Relaxed structures from a DFT study of the reaction SbH3(g) → SbH2* + H* (dissociative adsorption; SbH2 goes to the Sn atom and H to the Ge atom) at the two atoms of one dimer (bare Ge and bare Sn) on otherwise H-covered Ge(001)-2×1

They can include metastable forms and reference structures, such as a clean host or a free molecule. Learned potentials proposed many of the starting structures, and made any amorphous part.

A slab (Ge111H49SbSn), relaxed in r2SCAN+rVV10 with the first 64 atoms held:
162
Lattice="16.001 0 0 0 16.001 0 0 0 27.5" pbc="T T F"
H 2 0.829 6
H 6 0.829 6
H 10.001 0.829 6
H 14.001 0.829 6
H 2 3.171 6
H 6 3.171 6
H 10.001 3.171 6
H 14.001 3.171 6
H 2 4.829 6
H 6 4.829 6
H 10.001 4.829 6
H 14.001 4.829 6
H 2 7.171 6
H 6 7.171 6
H 10.001 7.171 6
H 14.001 7.171 6
H 2 8.83 6
H 6 8.83 6
H 10.001 8.83 6
H 14.001 8.83 6
H 2 11.172 6
H 6 11.172 6
H 10.001 11.172 6
H 14.001 11.172 6
H 2 12.83 6
H 6 12.83 6
H 10.001 12.83 6
H 14.001 12.83 6
H 2 15.172 6
H 6 15.172 6
H 10.001 15.172 6
H 14.001 15.172 6
Ge 2 2 7
Ge 6 2 7
Ge 10.001 2 7
Ge 14.001 2 7
Ge 2 6 7
Ge 6 6 7
Ge 10.001 6 7
Ge 14.001 6 7
Ge 2 10.001 7
Ge 6 10.001 7
Ge 10.001 10.001 7
Ge 14.001 10.001 7
Ge 2 14.001 7
Ge 6 14.001 7
Ge 10.001 14.001 7
Ge 14.001 14.001 7
Ge 0 2 8.414
Ge 4 2 8.414
Ge 8.001 2 8.414
Ge 12.001 2 8.414
Ge 0 6 8.414
Ge 4 6 8.414
Ge 8.001 6 8.414
Ge 12.001 6 8.414
Ge 0 10.001 8.414
Ge 4 10.001 8.414
Ge 8.001 10.001 8.414
Ge 12.001 10.001 8.414
Ge 0 14.001 8.414
Ge 4 14.001 8.414
Ge 8.001 14.001 8.414
Ge 12.001 14.001 8.414
Ge 4.031 0 9.823
Ge 7.968 0 9.821
Ge 12.033 0 9.821
Ge 15.97 0 9.821
Ge 4.03 4 9.821
Ge 7.976 4.003 9.828
Ge 12.03 4 9.823
Ge 15.966 4 9.821
Ge 4.029 8 9.819
Ge 7.978 8.001 9.822
Ge 12.041 8 9.822
Ge 15.96 8.001 9.823
Ge 4.03 12.001 9.821
Ge 7.976 11.998 9.828
Ge 12.03 12.001 9.823
Ge 15.966 12.002 9.821
Ge 2 0 11.149
Ge 9.999 0 11.144
Ge 1.998 3.998 11.146
Ge 1.996 8.001 11.142
Ge 10.01 8 11.148
Ge 1.998 12.004 11.146
Ge 10.006 4.008 11.165
Ge 10.006 11.993 11.166
Ge 6 0 11.32
Ge 14.004 0 11.317
Ge 5.999 3.995 11.316
Ge 13.998 4.001 11.319
Ge 6.001 8.001 11.308
Ge 14.001 8 11.334
Ge 5.999 12.007 11.316
Ge 14 12 11.319
Ge 1.998 2 12.514
Ge 10.002 1.996 12.511
Ge 1.989 6.001 12.506
Ge 10.05 6.019 12.533
Ge 1.99 10 12.505
Ge 10.051 9.981 12.534
Ge 1.998 14.001 12.513
Ge 10.002 14.005 12.511
Ge 6.002 2 12.785
Ge 13.996 1.998 12.777
Ge 5.993 6.002 12.767
Ge 13.97 5.99 12.789
Ge 5.994 9.999 12.766
Ge 13.972 10.011 12.788
Ge 6.003 14.002 12.784
Ge 13.996 14.003 12.777
Ge 8.117 5.981 14.043
Ge 8.118 10.019 14.042
Ge 0.113 1.999 14.07
Ge 3.882 1.999 14.071
Ge 8.121 1.999 14.073
Ge 11.883 1.992 14.069
Ge 0.098 5.991 14.055
Ge 3.874 5.994 14.063
Ge 11.898 6.075 14.146
Ge 11.9 9.927 14.147
Ge 0.099 10.011 14.054
Ge 3.875 10.008 14.063
Ge 0.113 14.002 14.069
Ge 3.883 14.003 14.071
Ge 8.121 14.002 14.073
Ge 11.883 14.01 14.069
Ge 8.916 8 15.184
Ge 0.75 0 15.332
Ge 3.244 0 15.334
Ge 8.757 0 15.337
Ge 11.253 0.001 15.332
Ge 0.745 4.002 15.329
Ge 3.24 3.999 15.332
Ge 8.782 4 15.321
Ge 11.28 4.007 15.302
Ge 0.698 8.001 15.315
Ge 3.19 8.001 15.292
Ge 0.746 11.999 15.329
Ge 3.241 12.003 15.331
Ge 8.783 12 15.321
Ge 11.281 11.995 15.302
Sn 11.569 8.001 16.024
H 6.028 6.759 16.2
H 6.023 9.218 16.171
H 0.216 -0.001 16.775
H 3.781 0.001 16.776
H 8.218 0 16.778
H 11.787 0.001 16.775
H 0.214 4.006 16.774
H 3.783 4.016 16.773
H 8.221 4.027 16.758
H 11.773 3.97 16.762
H 0.194 8 16.769
H 3.723 8.002 16.766
H 8.086 8 16.832
H 0.215 11.994 16.773
H 3.783 11.987 16.773
H 8.221 11.973 16.757
H 11.774 12.033 16.762
Sb 6.323 8.003 17.332

A slab (Ge111H49SbSn), relaxed in r2SCAN+rVV10 with the first 64 atoms held:
162
Lattice="16.001 0 0 0 16.001 0 0 0 27.5" pbc="T T F"
H 2 0.829 6
H 6 0.829 6
H 10.001 0.829 6
H 14.001 0.829 6
H 2 3.171 6
H 6 3.171 6
H 10.001 3.171 6
H 14.001 3.171 6
H 2 4.829 6
H 6 4.829 6
H 10.001 4.829 6
H 14.001 4.829 6
H 2 7.171 6
H 6 7.171 6
H 10.001 7.171 6
H 14.001 7.171 6
H 2 8.83 6
H 6 8.83 6
H 10.001 8.83 6
H 14.001 8.83 6
H 2 11.172 6
H 6 11.172 6
H 10.001 11.172 6
H 14.001 11.172 6
H 2 12.83 6
H 6 12.83 6
H 10.001 12.83 6
H 14.001 12.83 6
H 2 15.172 6
H 6 15.172 6
H 10.001 15.172 6
H 14.001 15.172 6
Ge 2 2 7
Ge 6 2 7
Ge 10.001 2 7
Ge 14.001 2 7
Ge 2 6 7
Ge 6 6 7
Ge 10.001 6 7
Ge 14.001 6 7
Ge 2 10.001 7
Ge 6 10.001 7
Ge 10.001 10.001 7
Ge 14.001 10.001 7
Ge 2 14.001 7
Ge 6 14.001 7
Ge 10.001 14.001 7
Ge 14.001 14.001 7
Ge 0 2 8.414
Ge 4 2 8.414
Ge 8.001 2 8.414
Ge 12.001 2 8.414
Ge 0 6 8.414
Ge 4 6 8.414
Ge 8.001 6 8.414
Ge 12.001 6 8.414
Ge 0 10.001 8.414
Ge 4 10.001 8.414
Ge 8.001 10.001 8.414
Ge 12.001 10.001 8.414
Ge 0 14.001 8.414
Ge 4 14.001 8.414
Ge 8.001 14.001 8.414
Ge 12.001 14.001 8.414
Ge 4.03 0 9.822
Ge 7.968 0 9.82
Ge 12.035 -0.001 9.819
Ge 15.971 0 9.82
Ge 4.029 4 9.82
Ge 7.976 4.003 9.827
Ge 12.032 4.001 9.824
Ge 15.968 4 9.822
Ge 4.027 8 9.82
Ge 7.976 8 9.823
Ge 12.04 8 9.824
Ge 15.962 8.001 9.825
Ge 4.025 12.003 9.818
Ge 7.974 11.998 9.828
Ge 12.028 11.998 9.827
Ge 15.964 12.002 9.821
Ge 1.999 0.002 11.149
Ge 2 4.002 11.149
Ge 1.997 8.001 11.147
Ge 1.995 12.004 11.146
Ge 10.001 15.998 11.139
Ge 10.007 4.007 11.163
Ge 10.008 7.996 11.152
Ge 10 11.988 11.171
Ge 6 0.001 11.318
Ge 14.005 0 11.316
Ge 5.998 3.996 11.313
Ge 14.002 4.003 11.32
Ge 6 7.999 11.308
Ge 14.002 8 11.334
Ge 5.994 12.012 11.309
Ge 13.999 11.998 11.321
Ge 1.999 2.002 12.512
Ge 10.007 1.992 12.504
Ge 2 6.002 12.513
Ge 10.052 6.013 12.539
Ge 1.991 10.003 12.508
Ge 10.046 9.974 12.547
Ge 1.996 14.003 12.511
Ge 10.002 14.004 12.51
Ge 6 2 12.78
Ge 14.001 1.998 12.775
Ge 5.987 6 12.768
Ge 13.98 5.992 12.791
Ge 5.975 10.006 12.755
Ge 13.975 10.009 12.792
Ge 5.999 14.004 12.782
Ge 13.997 14.003 12.777
Ge 8.108 5.977 14.047
Ge 8.085 10.044 14.042
Ge 0.116 2.002 14.07
Ge 3.883 2 14.071
Ge 8.122 1.996 14.058
Ge 11.887 1.988 14.065
Ge 0.108 5.999 14.06
Ge 3.881 6.003 14.078
Ge 11.904 6.073 14.146
Ge 0.103 10.007 14.059
Ge 3.872 10.009 14.068
Ge 0.113 14.003 14.069
Ge 3.88 14.004 14.069
Ge 8.119 14.007 14.069
Ge 11.883 14.008 14.067
Ge 11.902 9.927 14.155
Ge 8.932 8.022 15.142
Ge 0.75 0.002 15.331
Ge 3.245 0.001 15.332
Ge 8.757 0.004 15.332
Ge 11.253 -0.001 15.33
Ge 0.749 4.005 15.33
Ge 3.245 4 15.334
Ge 8.793 3.986 15.313
Ge 11.29 4.002 15.299
Ge 0.729 8.005 15.319
Ge 3.224 8.009 15.322
Ge 0.746 12 15.328
Ge 3.241 12.007 15.331
Ge 8.78 12.012 15.325
Ge 11.278 11.997 15.305
Sn 11.561 7.996 16.026
H 8.235 3.977 16.75
H 7.845 8.194 16.657
H 0.217 0.001 16.774
H 3.783 0.001 16.774
H 8.215 0.008 16.772
H 11.785 0.001 16.773
H 0.218 4.004 16.774
H 3.784 4.004 16.777
H 11.775 3.962 16.761
H 0.208 8.003 16.767
H 3.743 8.025 16.775
H 0.214 11.999 16.772
H 3.781 12 16.772
H 8.218 11.987 16.759
H 11.769 12.039 16.764
Sb 6.783 7.017 17.503
H 8.168 6.397 18.296
H 6.603 8.223 18.716

A slab (Ge111H49SbSn), relaxed in r2SCAN+rVV10 with the first 64 atoms held:
162
Lattice="16.001 0 0 0 16.001 0 0 0 27.5" pbc="T T F"
H 2 0.829 6
H 6 0.829 6
H 10.001 0.829 6
H 14.001 0.829 6
H 2 3.171 6
H 6 3.171 6
H 10.001 3.171 6
H 14.001 3.171 6
H 2 4.829 6
H 6 4.829 6
H 10.001 4.829 6
H 14.001 4.829 6
H 2 7.171 6
H 6 7.171 6
H 10.001 7.171 6
H 14.001 7.171 6
H 2 8.83 6
H 6 8.83 6
H 10.001 8.83 6
H 14.001 8.83 6
H 2 11.172 6
H 6 11.172 6
H 10.001 11.172 6
H 14.001 11.172 6
H 2 12.83 6
H 6 12.83 6
H 10.001 12.83 6
H 14.001 12.83 6
H 2 15.172 6
H 6 15.172 6
H 10.001 15.172 6
H 14.001 15.172 6
Ge 2 2 7
Ge 6 2 7
Ge 10.001 2 7
Ge 14.001 2 7
Ge 2 6 7
Ge 6 6 7
Ge 10.001 6 7
Ge 14.001 6 7
Ge 2 10.001 7
Ge 6 10.001 7
Ge 10.001 10.001 7
Ge 14.001 10.001 7
Ge 2 14.001 7
Ge 6 14.001 7
Ge 10.001 14.001 7
Ge 14.001 14.001 7
Ge 0 2 8.414
Ge 4 2 8.414
Ge 8.001 2 8.414
Ge 12.001 2 8.414
Ge 0 6 8.414
Ge 4 6 8.414
Ge 8.001 6 8.414
Ge 12.001 6 8.414
Ge 0 10.001 8.414
Ge 4 10.001 8.414
Ge 8.001 10.001 8.414
Ge 12.001 10.001 8.414
Ge 0 14.001 8.414
Ge 4 14.001 8.414
Ge 8.001 14.001 8.414
Ge 12.001 14.001 8.414
Ge 4.031 0 9.823
Ge 7.968 0 9.82
Ge 12.033 0 9.821
Ge 15.97 0 9.82
Ge 4.028 3.999 9.82
Ge 7.976 4.003 9.828
Ge 12.031 4 9.824
Ge 15.967 3.999 9.821
Ge 4.028 8 9.821
Ge 7.978 8.001 9.824
Ge 12.036 8 9.825
Ge 15.961 8.001 9.824
Ge 4.028 12.002 9.82
Ge 7.976 11.998 9.828
Ge 12.03 12 9.824
Ge 15.966 12.002 9.82
Ge 1.999 0 11.149
Ge 9.999 0 11.143
Ge 1.998 3.999 11.147
Ge 1.996 8 11.146
Ge 1.997 12.003 11.147
Ge 10.006 4.01 11.167
Ge 10.006 8 11.158
Ge 10.006 11.99 11.167
Ge 6 0 11.32
Ge 14.004 0 11.317
Ge 5.998 3.993 11.313
Ge 14 4.001 11.318
Ge 6.001 8.001 11.31
Ge 13.999 8 11.333
Ge 5.998 12.008 11.313
Ge 14 11.999 11.318
Ge 1.997 2 12.513
Ge 10.003 1.996 12.51
Ge 1.992 6 12.509
Ge 10.045 6.015 12.543
Ge 1.991 10.001 12.508
Ge 10.045 9.985 12.544
Ge 1.997 14.001 12.513
Ge 10.002 14.004 12.51
Ge 6 1.999 12.784
Ge 13.997 1.998 12.776
Ge 5.984 5.998 12.766
Ge 13.973 5.989 12.787
Ge 5.984 10.003 12.766
Ge 13.973 10.011 12.787
Ge 6 14.002 12.784
Ge 13.997 14.002 12.776
Ge 8.104 5.966 14.046
Ge 8.104 10.032 14.047
Ge 0.113 2 14.07
Ge 3.88 1.999 14.072
Ge 8.12 1.996 14.07
Ge 11.884 1.99 14.068
Ge 0.101 5.994 14.057
Ge 3.875 5.997 14.07
Ge 11.901 6.07 14.146
Ge 11.902 9.93 14.145
Ge 0.101 10.007 14.057
Ge 3.874 10.005 14.068
Ge 0.112 14.001 14.069
Ge 3.88 14.002 14.072
Ge 8.12 14.005 14.07
Ge 11.883 14.01 14.068
Ge 8.902 7.998 15.189
Ge 0.748 0 15.331
Ge 3.243 0 15.333
Ge 8.758 0 15.335
Ge 11.254 -0.001 15.331
Ge 0.744 4.003 15.329
Ge 3.24 3.998 15.332
Ge 8.784 3.99 15.326
Ge 11.284 4.004 15.303
Ge 0.721 8 15.312
Ge 3.213 8.001 15.312
Ge 0.743 11.998 15.329
Ge 3.24 12.003 15.333
Ge 8.785 12.009 15.325
Ge 11.284 11.997 15.303
Sn 11.554 8 16.008
H 0.214 -0.001 16.774
H 3.78 0 16.776
H 8.217 -0.001 16.777
H 11.786 0 16.775
H 0.212 4.003 16.773
H 3.782 4.008 16.775
H 8.227 4.009 16.764
H 11.774 3.964 16.764
H 0.204 8 16.762
H 3.719 8.001 16.771
H 0.211 11.997 16.773
H 3.781 11.995 16.775
H 8.228 11.991 16.764
H 11.775 12.038 16.764
H 5.741 8.037 17.362
Sb 7.436 8.007 17.451
H 7.616 6.726 18.545
H 7.654 9.29 18.535

A slab (Ge111H49SbSn), relaxed in r2SCAN+rVV10 with the first 64 atoms held:
162
Lattice="16.001 0 0 0 16.001 0 0 0 27.5" pbc="T T F"
H 2 0.829 6
H 6 0.829 6
H 10.001 0.829 6
H 14.001 0.829 6
H 2 3.171 6
H 6 3.171 6
H 10.001 3.171 6
H 14.001 3.171 6
H 2 4.829 6
H 6 4.829 6
H 10.001 4.829 6
H 14.001 4.829 6
H 2 7.171 6
H 6 7.171 6
H 10.001 7.171 6
H 14.001 7.171 6
H 2 8.83 6
H 6 8.83 6
H 10.001 8.83 6
H 14.001 8.83 6
H 2 11.172 6
H 6 11.172 6
H 10.001 11.172 6
H 14.001 11.172 6
H 2 12.83 6
H 6 12.83 6
H 10.001 12.83 6
H 14.001 12.83 6
H 2 15.172 6
H 6 15.172 6
H 10.001 15.172 6
H 14.001 15.172 6
Ge 2 2 7
Ge 6 2 7
Ge 10.001 2 7
Ge 14.001 2 7
Ge 2 6 7
Ge 6 6 7
Ge 10.001 6 7
Ge 14.001 6 7
Ge 2 10.001 7
Ge 6 10.001 7
Ge 10.001 10.001 7
Ge 14.001 10.001 7
Ge 2 14.001 7
Ge 6 14.001 7
Ge 10.001 14.001 7
Ge 14.001 14.001 7
Ge 0 2 8.414
Ge 4 2 8.414
Ge 8.001 2 8.414
Ge 12.001 2 8.414
Ge 0 6 8.414
Ge 4 6 8.414
Ge 8.001 6 8.414
Ge 12.001 6 8.414
Ge 0 10.001 8.414
Ge 4 10.001 8.414
Ge 8.001 10.001 8.414
Ge 12.001 10.001 8.414
Ge 0 14.001 8.414
Ge 4 14.001 8.414
Ge 8.001 14.001 8.414
Ge 12.001 14.001 8.414
Ge 4.031 0 9.822
Ge 7.966 0 9.819
Ge 12.032 0 9.821
Ge 15.97 0 9.821
Ge 4.03 3.999 9.82
Ge 7.969 4.001 9.823
Ge 12.028 4.001 9.825
Ge 15.973 3.998 9.818
Ge 4.034 8 9.823
Ge 7.974 8.001 9.828
Ge 12.032 8 9.825
Ge 15.968 8.001 9.825
Ge 4.03 12.002 9.82
Ge 7.971 12 9.823
Ge 12.028 12 9.825
Ge 15.972 12.003 9.818
Ge 2 0.001 11.148
Ge 9.997 0 11.141
Ge 2 4 11.148
Ge 2.001 8 11.149
Ge 2 12.002 11.148
Ge 9.996 4.008 11.158
Ge 10.007 8 11.161
Ge 9.998 11.991 11.159
Ge 5.999 0.001 11.319
Ge 14.003 0 11.317
Ge 5.997 3.998 11.315
Ge 14.005 3.993 11.311
Ge 6.002 8 11.323
Ge 13.999 8 11.325
Ge 5.998 12.004 11.314
Ge 14.005 12.007 11.311
Ge 1.999 2.001 12.511
Ge 9.997 1.997 12.506
Ge 2.001 6 12.512
Ge 10.003 6.006 12.535
Ge 2.003 10.002 12.51
Ge 10.005 9.992 12.538
Ge 1.999 14.002 12.511
Ge 9.997 14.003 12.506
Ge 5.999 2 12.78
Ge 14.002 1.998 12.779
Ge 5.998 5.993 12.778
Ge 14.013 5.986 12.773
Ge 5.998 10.009 12.776
Ge 14.012 10.015 12.773
Ge 5.999 14.002 12.779
Ge 14.001 14.004 12.779
Ge 0.117 2.001 14.071
Ge 3.882 2.001 14.07
Ge 8.117 1.999 14.068
Ge 11.881 1.979 14.061
Ge 11.91 5.934 14.068
Ge 0.12 5.999 14.072
Ge 3.883 5.999 14.07
Ge 8.106 5.998 14.082
Ge 0.121 10.005 14.069
Ge 3.884 10.003 14.069
Ge 8.104 10.004 14.08
Ge 11.912 10.061 14.074
Ge 0.117 14.003 14.071
Ge 3.882 14.002 14.07
Ge 8.117 14.004 14.067
Ge 11.881 14.021 14.062
Ge 0.752 0.002 15.332
Ge 3.248 0.001 15.331
Ge 8.75 0 15.331
Ge 11.244 -0.001 15.33
Ge 0.753 3.999 15.334
Ge 3.247 4 15.332
Ge 8.756 3.994 15.335
Ge 11.252 3.959 15.328
Ge 0.753 8.002 15.328
Ge 3.25 8.001 15.328
Ge 0.753 12.003 15.332
Ge 3.249 12.002 15.332
Ge 8.754 12.008 15.333
Ge 11.25 12.041 15.326
Ge 8.615 8.003 15.388
Sn 11.287 7.995 15.557
H 0.217 0.001 16.774
H 3.784 0.001 16.773
H 8.212 -0.001 16.773
H 11.786 -0.001 16.77
H 0.215 4.001 16.776
H 3.785 4 16.774
H 8.224 3.985 16.779
H 11.794 3.968 16.767
H 0.221 8.005 16.773
H 3.783 8.002 16.771
H 7.934 8.002 16.768
H 0.215 11.998 16.774
H 3.785 12.002 16.774
H 8.224 12.015 16.777
H 11.788 12.032 16.768
H 13.624 7.079 17.696
Sb 12.282 8.017 18.202
H 11.387 6.592 18.528

A slab (Ge111H49SbSn), relaxed in r2SCAN+rVV10 with the first 64 atoms held:
162
Lattice="16.001 0 0 0 16.001 0 0 0 27.5" pbc="T T F"
H 2 0.829 6
H 6 0.829 6
H 10.001 0.829 6
H 14.001 0.829 6
H 2 3.171 6
H 6 3.171 6
H 10.001 3.171 6
H 14.001 3.171 6
H 2 4.829 6
H 6 4.829 6
H 10.001 4.829 6
H 14.001 4.829 6
H 2 7.171 6
H 6 7.171 6
H 10.001 7.171 6
H 14.001 7.171 6
H 2 8.83 6
H 6 8.83 6
H 10.001 8.83 6
H 14.001 8.83 6
H 2 11.172 6
H 6 11.172 6
H 10.001 11.172 6
H 14.001 11.172 6
H 2 12.83 6
H 6 12.83 6
H 10.001 12.83 6
H 14.001 12.83 6
H 2 15.172 6
H 6 15.172 6
H 10.001 15.172 6
H 14.001 15.172 6
Ge 2 2 7
Ge 6 2 7
Ge 10.001 2 7
Ge 14.001 2 7
Ge 2 6 7
Ge 6 6 7
Ge 10.001 6 7
Ge 14.001 6 7
Ge 2 10.001 7
Ge 6 10.001 7
Ge 10.001 10.001 7
Ge 14.001 10.001 7
Ge 2 14.001 7
Ge 6 14.001 7
Ge 10.001 14.001 7
Ge 14.001 14.001 7
Ge 0 2 8.414
Ge 4 2 8.414
Ge 8.001 2 8.414
Ge 12.001 2 8.414
Ge 0 6 8.414
Ge 4 6 8.414
Ge 8.001 6 8.414
Ge 12.001 6 8.414
Ge 0 10.001 8.414
Ge 4 10.001 8.414
Ge 8.001 10.001 8.414
Ge 12.001 10.001 8.414
Ge 0 14.001 8.414
Ge 4 14.001 8.414
Ge 8.001 14.001 8.414
Ge 12.001 14.001 8.414
Ge 4.029 0 9.822
Ge 7.964 0 9.819
Ge 12.031 0 9.822
Ge 15.97 0 9.821
Ge 4.03 3.999 9.82
Ge 7.97 4.002 9.824
Ge 12.028 4 9.823
Ge 15.972 3.999 9.82
Ge 4.033 8 9.822
Ge 7.974 8.001 9.829
Ge 12.034 8 9.823
Ge 15.969 8.001 9.826
Ge 4.03 12.002 9.82
Ge 7.97 12 9.824
Ge 12.029 12.001 9.822
Ge 15.973 12.003 9.819
Ge 1.999 0 11.15
Ge 9.995 0 11.142
Ge 2.001 4 11.149
Ge 2.001 12 11.149
Ge 9.999 4.007 11.157
Ge 2.002 8 11.15
Ge 10.009 8.001 11.158
Ge 10 11.995 11.156
Ge 5.997 0 11.319
Ge 14.001 0 11.318
Ge 5.996 3.998 11.316
Ge 14.003 3.993 11.311
Ge 6 8 11.322
Ge 13.998 8 11.327
Ge 5.996 12.003 11.316
Ge 14.004 12.007 11.311
Ge 1.998 2 12.512
Ge 9.995 1.998 12.508
Ge 2.004 6 12.514
Ge 10.012 6.007 12.532
Ge 2.005 10.001 12.514
Ge 10.014 9.995 12.53
Ge 1.998 14 12.513
Ge 9.995 14.004 12.508
Ge 5.996 2 12.78
Ge 14 1.998 12.78
Ge 5.993 5.995 12.779
Ge 14.009 5.985 12.774
Ge 5.994 10.005 12.779
Ge 14.01 10.016 12.774
Ge 5.996 14.001 12.78
Ge 14 14.003 12.78
Ge 0.116 2 14.072
Ge 3.88 2 14.072
Ge 8.113 2 14.069
Ge 11.878 1.978 14.063
Ge 11.91 5.935 14.079
Ge 0.118 5.995 14.067
Ge 3.882 6.001 14.079
Ge 8.108 6.004 14.065
Ge 0.119 10.005 14.066
Ge 3.883 9.999 14.08
Ge 8.111 9.998 14.062
Ge 11.91 10.067 14.079
Ge 0.116 14.001 14.072
Ge 3.88 14 14.072
Ge 8.113 14.002 14.069
Ge 11.878 14.022 14.063
Ge 0.751 0 15.333
Ge 3.246 0 15.333
Ge 8.746 0 15.333
Ge 11.241 0 15.332
Ge 0.752 3.999 15.333
Ge 3.247 3.999 15.336
Ge 8.747 4.001 15.328
Ge 11.243 3.956 15.33
Ge 0.739 8 15.322
Ge 3.232 8 15.336
Ge 0.752 12.001 15.334
Ge 3.248 12.001 15.337
Ge 8.747 12 15.327
Ge 11.243 12.045 15.329
Ge 8.583 8.002 15.399
Sn 11.255 8.001 15.54
H 0.215 -0.001 16.775
H 3.782 0 16.775
H 8.209 0 16.774
H 11.783 0 16.771
H 0.213 4.001 16.775
H 3.783 3.998 16.778
H 8.213 4.001 16.773
H 11.779 3.964 16.772
H 0.2 8 16.764
H 3.735 7.998 16.788
H 0.213 11.998 16.775
H 3.784 12.004 16.779
H 8.211 11.997 16.771
H 11.778 12.038 16.772
H 6.203 9.208 17.102
H 6.261 6.772 17.179
H 11.859 8.002 17.153
Sb 7.292 8.033 17.716
